First-principles data

Q: What does HSE06 give for an Y dopant on an Al site neighboring a Ti dopant on an Al site (YAl–TiAl) in aluminum nitride (charge -1, spin 1, about Cs symmetry, nucleus: Al with 4 N at 1.81 to 1.92 Å, 3.32 Å from the atom with the most spin, mean of 2 alike)?
A: The net spin on the atom (in its Voronoi cell) is 0.009 electrons, the net s spin on the atom (in its PAW sphere) is 0.002 electrons, the net p spin on the atom (in its PAW sphere) is 0.003 electrons and the net d spin on the atom (in its PAW sphere) is 0.001 electrons.

Task: estimate the transition-state theory with Eckart tunneling on PW6B95-D3(BJ)//ωB97X-D3(BJ) result for the gas-phase OA reaction Ir(hfac)(CO)2 + SiH4 ⟶ IrH(SiH3)(hfac)(CO)2 (hfac: hexafluoroacetylacetonate) (remark: the same calculation in ωB97M-V missed its lab check on rates; may be far slower at low pressure).
Answer: log10 of the rate constant in cm³ molecule⁻¹ s⁻¹ (100 °C, high-pressure limit) -21.3, log10 of the rate constant in cm³ molecule⁻¹ s⁻¹ (200 °C, high-pressure limit) -19.6, log10 of the rate constant in cm³ molecule⁻¹ s⁻¹ (300 °C, high-pressure limit) -18.4 and log10 of the rate constant in cm³ molecule⁻¹ s⁻¹ (400 °C, high-pressure limit) -17.6

Q: What does ωB97M-V/SMD//B3LYP-D4 with 12 explicit outer waters give for the aqueous equilibrium [Fe(C4H5O6)(H2O)4]⁺ ⇌ [Fe(C4H4O6)(H2O)3] + H2O + H⁺ (ligand, in any protonation state: L-tartrate) (remark: this method missed its lab check; the method's mean absolute error on like measurements is 1.6 log units)?
A: The pKa at 25 °C is 1.6 and the standard Gibbs energy of reaction at 25 °C is 9.1 kJ/mol.

Task: estimate the RPBE//r²SCAN+rVV10 result for the reaction Al-N-H* + SiH2Cl2 → Al-N-SiH2Cl* + HCl (next cycle's ligand exchange; following N-H* + AlMe3 → N-AlMe2* + CH4 and then N-AlMe2* + NH3 → N-AlMe(NH2)* + CH4 and then N-AlMe(NH2)* + NH3 → N-Al(NH2)2* + CH4; the grafted Al is bonded to one N and two NH2 of the surface) on β-Si3N4(0001) functionalized with 6.0 NH2 and 6.0 NH per square nanometer (1.50 nm² surface cell) (remark: r2SCAN+rVV10 missed its lab check on barriers).
Answer: activation barrier (from the adsorbed state) 0.43 eV, transition-state energy (relative to the separated reactants) -0.08 eV, reverse barrier (from the adsorbed products) 0.06 eV and overall barrier (largest rise from any state to a later one, desorption included) 0.69 eV

Q: What does LC-ωPBE-D3(BJ)/SMD//B3LYP-D4 give for the Si-Si bond rupture of SiH-Si under attack by HF2⁻ (with NH4⁺) in aqueous solution, at a corner of a ten-atom cage of silicon with H caps, as on a (111) face (cluster model) (with 3 additional explicit waters, etchant as a preformed complex at 1 M, direct adduct-free alternative to the lowest pathway located) (remark: this method missed its lab check)?
A: The Gibbs energy barrier at 25 °C (largest rise from the reactants or any minimum reached first) is 142.9 kJ/mol.

Task: estimate the LAK on r²SCAN geometries result for a Ga atom (neighbours O at 1.80, 1.88 and 1.99 Å; H at 1.79 Å; nearest metal Zn at 2.70 Å; 1.7 Å from the defect) at an O vacancy holding one H (charge 0; as H on metal; the missing O was bonded to 3 Ga; nearest metals Ga at 1.7 Å, Ga at 2.0 Å, Ga at 2.0 Å, Zn at 3.5 Å and Ga at 3.5 Å) in amorphous Ga-Zn-O with Ga:Zn = 2:1 (remark: a learned potential made the glass; this form is never the stable one in HSE06).
Answer: net s spin on the atom (in its PAW sphere) 0.025 electrons, net p spin on the atom (in its PAW sphere) 0.029 electrons and net d spin on the atom (in its PAW sphere) 0.012 electrons

Q: What does HSE06 give for a Hf atom (bonded to 8 O at 2.04 to 2.66 Å; 4.7 Å from the defect's centre; 0.7 Å into the orthorhombic Hf0.5Zr0.5O2 from the interface) at an O vacancy with added H (charge +3; 1.4 Å into the amorphous SiO2 from the interface) in a stack of interface model of orthorhombic Hf0.5Zr0.5O2(100) on a-SiO2 (remark: one small model of the interface; the alloy is an ordered stand-in; includes a wider rearrangement of the stack; atoms move off their sites; the passivant doesn't stay bonded at the defect)?
A: The intrinsic-atomic-orbital (IAO) charge of Hf (ground state) is 1.66 e.

Task: estimate the one-shot HSE06 on r²SCAN+rVV10 orbitals and geometries result for a vacuum-separated ZrO2 (-111) slab containing 6 cation layers and constructed from the monoclinic structure (space group P21/c) (with 2 H2O taken up on each face, doped with 1 La for Zr and 1 interstitial H per 44 Å² cell, dopants in the outermost cation layer) (remark: the same calculation in r2SCAN+rVV10 missed its lab check).
Answer: segregation energy from the film's middle (negative if favorable) -1.647 eV per La